Calculated properties

orthorhombic Al3Ga2AsSb4 (space group No. 44) was studied in PET-OMAD-S (machine-learned potential), where its bulk modulus B0 equals 53 GPa.
Within HSE, the (100) face of theta-Al2O3 (5.8 Å thick film) is found to have a valence band maximum below the vacuum level of 8.25 eV.
The (10-10) surface of In2AlP3 (space group P-3m1) (13.0 Å film) was studied in GGA-PBE, where its DOS near EF (about ±0.2 eV) equals 0.259 states/eV per atom.
The (001) face of tetragonal IrNa4O4 (space group No. 87) (9.5 Å thick film) was studied in GGA-PBE, where its mean NN distance equals 2.098 angstrom, its slab thickness d between the centres of the outermost atoms equals 7.126 angstrom and its minimum interatomic distance equals 1.938 angstrom.
Within GGA-PBE, PtAl (space group P4/mmm) is found to have a mean atomic volume of 14.8 Å3/atom.
Within GGA-PBE, Be10ZnCdO12 (space group P1) is found to have a mean atomic volume of 8.1 Å3/atom.
Within r2SCAN+D3(BJ), O substituting for P (next to 1 Mo, 4 Ta and 1 W) in Ta2WMoP4 (space group Amm2) (1 in 12) is found to have a DOS near EF (about ±0.4 eV) of 0.366 states/eV per atom.
Within GGA-PBE, rock-salt BaO is found to have a unit-cell parameter a of 5.574 angstrom, a calculated density of 5.882 g/cm^3, a mean NN distance of 2.787 angstrom and an average nearest-neighbor distance around Ba (CN = 6) of 2.787 angstrom. In experiments on BaO (Fm-3m), a = 5.523 Å (face-centred cubic) and the density is 5.992 g/cm³.
The (100) face of orthorhombic FeTiB2 (space group No. 31) (4.5 Å thick film) was studied in GGA-PBE (remark: not the ground state), where its mean NN distance equals 1.964 angstrom, its slab thickness d between the centres of the outermost atoms equals 3.185 angstrom and its minimum interatomic distance equals 1.743 angstrom.
A neutral Si interstitial in GeSi5 (space group P3m1) (24-atom cell, Ge-rich) was studied in WC (remark: doubtful: it includes the strain energy of another functional's geometry), where its E_f equals 3.26 eV.
Within GGA-PBEsol, the (11-20) face of trigonal Zn2STe (space group No. 156) (8.1 Å thick film) is found to have a mean NN distance of 2.352 angstrom, a slab thickness d between the centres of the outermost atoms of 6.989 angstrom and a minimum interatomic distance of 2.246 angstrom.
The (110) face of diamond cubic Si (hydrogen-terminated film, 7.7 Å thick) was studied in SCAN, where its electron affinity (EA) equals 3.48 eV.
The (001) face of B1 SrO (10.4 Å thick film) was studied in GGA-PBE, where its valence band maximum below the vacuum level equals 3.57 eV.
Within r²SCAN, B substituting for Si (site 2 of 2) in LuSi2NbO8 (space group I-4m2) (1 in 6) is found to have a total spin moment per cell of 1 μB and a highest spin moment of any atom of 0.188 μB.
Within r²SCAN, the (110) surface of NbRu2Ti (space group Fm-3m) (6.6 Å film) (remark: doubtful) is found to have a DOS near EF (about ±0.2 eV) of 0.669 states/eV per atom.
Within HSE06@PBE, a 2D sheet of monoclinic Sb4Se3Te3 (space group No. 6) (2L) (remark: doubtful) is found to have a valence band maximum below the vacuum level of 5.25 eV.
orthorhombic Al4CdZnO8 (space group No. 38) was studied in GGA-PBEsol, where its mean atomic volume equals 9.1 Å3/atom.
Within GGA-PBEsol, monoclinic Al3GaN4 (space group No. 6) is found to have a static dielectric constant of 9.0.
Substitutional nickel on the copper site (NiCu) in orthorhombic CuMgP (space group No. 62) (site fraction 1/8) was studied in r²SCAN, where its energy of substitution equals -0.28 eV.
L12 PdCo3 was studied in GGA-PBEsol, where its net magnetic moment μ equals 1.36 μB per atom.
Within GGA-PBEsol, the (100) surface of WMo3N2 (space group Imm2) (8.4 Å film) is found to have a computed bandgap energy of 0.00 eV.
A sheet of ZrSnS4 (space group P2/m) (3 layers) was studied in HSE, where its valence band maximum below the vacuum level equals 7.21 eV.
Within HSEsol, substitutional chlorine on the sulfur site (ClS) in hexagonal Al2SeS (space group No. 187) (site fraction 1/18) is found to have a computed width of the largest electronic gap close to EF of 1.428 eV, a computed highest occupied to lowest unoccupied eigenvalue gap of 0.065 eV, a total spin moment per cell of 1 μB and a highest spin moment of any atom of 0.006 μB.
Within MACE-MPA-0 (machine-learned potential), Li2CdSiO4 (space group Pmn21) is found to have an E_f of -2.32 eV/atom.
Within PBEsol+D3(BJ), tetragonal SrSi2 is found to have a computed bandgap energy of 0.00 eV. Experimentally, SrSi2 (SrSi2 type, P4332) has a band gap of 0.04 eV (thermal gap from carrier density at 180-300 K, Hall carrier density).
Within r²SCAN, monoclinic Mo2W5C7 (space group No. 8) is found to have a unit-cell parameter a of 7.581 angstrom, a lattice parameter b of 2.914 angstrom and a c lattice constant of 13.18 angstrom.
PdNiSi2 (space group P21/m) was studied in GGA-PBE (remark: without LO-TO splitting), where its top zone-centre optical mode equals 380 cm^-1.
The (001) face of η-Sn4Au (space group No. 68) (6.4 Å thick film) was studied in r²SCAN, where its DOS near EF (about ±0.2 eV) equals 0.370 states/eV per atom.
The (001) face of orthorhombic NiFeCeSi (space group No. 63) (6.0 Å thick film) was studied in PET-OMat-S (machine-learned potential), where its surface energy γ equals 1.68 J m⁻².
A15 IrNb3 was studied in r²SCAN, where its unit-cell parameter a equals 5.148 angstrom. In the lab, it shows a = 5.135 Å (A15).
Within GFN1-xTB (tight binding), GaAl4As4P (space group I-4) is found to have a Voigt–Reuss–Hill shear modulus of 30.81 GPa, a VRH Young's modulus of 79.93 GPa, a stiffness matrix element C11 of 99.62 GPa, a stiffness matrix element C12 of 45.15 GPa, a stiffness matrix element C13 of 52.20 GPa and a stiffness matrix element C33 of 93.27 GPa.
orthorhombic NiFeSi (space group No. 63) was studied in r²SCAN (remark: not the ground state), where its net magnetic moment μ equals 0.76 μB per atom.